DFT results

## Au2Br3Cl (#6)
rVV10 results
atomic volume: 28.4 Å3/atom

## Ti3Ge (Pm-3m)
DFT-r2SCAN results
atomic volume: 16.0 Å3/atom

## NbSn3S8 (#164)
r²SCAN+D3(BJ) results
atomic volume: 22.6 Å3/atom

## Li2BaCdSb2 (#12)
AM05 results
remark: doubtful: this method may have relaxed the cell to another structure than the given one
atomic volume: 25.7 Å3/atom